HSE06+D3(BJ) predicts that ReMoS4 (space group Amm2) has a density of states N(E) averaged over approximately EF ± 0.2 eV of 0.349 states/eV per atom. r2SCAN meta-GGA predicts that Mo₃Ru₅ (space group P6̄m2) has a density of states N(E) averaged over approximately EF ± 0.2 eV of 0.875 states/eV per atom.